bare Cu(111) surface, reaction Ru(EtCp)2 → Ru(EtCp)* + EtCp* (Ru(EtCp)2 = bis(ethylcyclopentadienyl)ruthenium) at a full inhibitor layer of hexanethiol (bound by HexSH → C6H13S* + ½ H2; 6.1 per nm²), less one molecule per cell,, lateral cell area: 1.48 nm²; optB88-vdW//r2SCAN+rVV10 (remark: not checked against measurements; from a constrained structure, not a true saddle; the inhibitors move aside, over an unknown barrier); transition-state energy (relative to the separated reactants) 5.57 eV; activation barrier (from the adsorbed state) 6.42 eV; shift of the transition-state energy by the inhibitor (inhibited less uninhibited surface, each at its best site) 5.80 eV
Pbcn-Hf₀.₅Zr₀.₅O₂ containing 6.25 at.% Nb (cation basis) and 3.12 at.% N (anion basis), fully relaxed Hf₁₅Zr₁₅Nb₂O₆₂N₂ supercell, one special quasi-random structure; r2SCAN meta-GGA (remark: not checked against measurements); shortest edge of the pseudocubic cell 4.938 Å; middle edge of the pseudocubic cell 5.217 Å; longest edge of the pseudocubic cell 5.732 Å
H-transfer step from adsorbed CH₂CC to the Ru(101̄1) surface, CH₂CC* → CHCC* + H*; RPBE//rev-vdW-DF2 (remark: not checked against measurements); reaction energy (each species adsorbed separately) -0.10 eV
CH3CHCH3 adsorbed on Si-terminated C49-TiSi2(021) (axes a < c < b); r2SCAN+rVV10//rev-vdW-DF2 (remark: the same calculation in rev-vdW-DF2 missed its lab check); formation energy (against CH4(g) and H2(g)) 1.22 eV
HCl adsorbate on hydroxylated monoclinic HfO₂(1̄11) with surface densities of 2.3 nm⁻² terminal OH, 2.3 nm⁻² bridging OH and 2.3 nm⁻² H₂O, coverage 0.76 per nm², reacted: split into Cl (on Hf) and H (on O), 1 Cl-H bond opened; rev-vdW-DF2//r2SCAN+rVV10 (remark: not checked against measurements; other products may be lower); reactive adsorption energy from the gas (negative if exothermic) -1.51 eV
pristine Co(0001), F atom (bonded to 3 Co of the surface) of the adsorbed product of the step MoF6 → MoF5* + F*, adsorbate coverage of 1.19 per nm²; RPBE ΔSCF on r2SCAN+rVV10 geometries (remark: not checked against measurements; the product may have lower forms); core-level F 1s binding-energy shift (relative to F bonded to Mo in gaseous MoF6, after adding the adsorbate-free surface's work function) -4.41 eV
alpha-quartz SiO2 (P3221), Pd on Si's site, net spin 2 μB at charge 0 and 1 μB at charge -1, in a metastable form at charge 0; HISS (remark: a lower state was found; such values missed their lab check); emission width at 0 K (electron capture at charge 0) 0.56 eV; emission width at 0 K (hole capture at charge -1) 0.55 eV
a-InGaZnO (In:Ga:Zn = 2:1:2), O atom (bonded to 2 In, 1 Ga and 1 Zn; 2.73 Å from the defect) at interstitial H (charge -1; as H on metal; nearest metals In at 1.8 Å, In at 2.0 Å, In at 3.0 Å, Ga at 3.0 Å and Zn at 3.2 Å); LAK on r2SCAN geometries (remark: such values missed their lab check; a learned potential made the glass; usually not the lowest form at this charge); quadrupole coupling C_Q of ¹⁷O -2.45 MHz
alpha-Al2O3 (R-3c), C on O's site, charge -1, spin 1/2, about C2 symmetry, nucleus: O with 4 Al at 1.80 to 2.09 Å, 2.64 Å from the atom with the most spin, mean of 2 alike; PBEsol on HSE06 geometries; isotropic ¹⁷O hyperfine coupling a -1.47 MHz; axial ¹⁷O hyperfine coupling b (A∥ = a + 2b) -1.37 MHz; net spin on the atom (in its Voronoi cell) 0.007 electrons
CH₃CH₂CH₂CH₃* on Al/Ni-terminated NiAl(110); optB88-vdW//rev-vdW-DF2 (remark: the same calculation in rev-vdW-DF2 missed its lab check); adsorption energy (negative if bound) -0.45 eV; formation energy (against CH4(g) and H2(g)) 1.51 eV
gas-phase ligand exchange Rh(hfac)(CO)2 + AlH3 → RhH(CO)2 + AlH2(hfac), hfac: hexafluoroacetylacetonate; PBE0-D3(BJ)//ωB97X-D3(BJ) (remark: not checked against measurements); transition-state enthalpy at 298 K (relative to the separated reactants, singlet path, step 2 of 2) -122.1 kJ/mol
polar orthorhombic (Pca21) HfO2 with Ca on 6.25% of the cation sites and compensating vacancies on 3.12% of the O sites, stress-free, one quasi-random Hf30Ca2O62 cell; HSE06 hybrid DFT (remark: not checked against measurements); mean optical permittivity 4.30
isolated neutral K–In atom pair, lowest electronic state found, head-on collision, vs. center-of-mass energy; scalar-relativistic CCSD(T) (remark: not checked against measurements); distance of closest approach (at 1000 eV) 0.596 Å; distance of closest approach (at 3000 eV) 0.4031 Å
RhH₂Cl⁻(g) → RhH₂(g) + Cl⁻(g); ωB97M-V//ωB97X-D3(BJ) (remark: not checked against measurements); dissociation energy at 0 K 1.94 eV
H/Si(111) at a coverage of one H on every top-layer Si atom, etch step (*Si)GeH2Cl → *SiH + GeHCl(g) (GeHCl leaving), periodic slab with a lateral area of 1.15 nm²; HSE06-D3(BJ)//r2SCAN+rVV10 with a CCSD(T) cluster correction (remark: r2SCAN+rVV10 missed its lab check on barriers; a lower path may exist; the products lie above the transition state; the saddle covers only part of the step); activation barrier 1.60 eV; overall barrier (largest rise from any state to a later one, desorption included) 1.67 eV
BaCu₂P₄ (Fddd), r2SCAN-optimized geometry with lattice parameters a < b < c; r2SCAN+SOC; ballistic conductance per area (across the (111) plane) 0.0759 ×10¹⁵ S/m²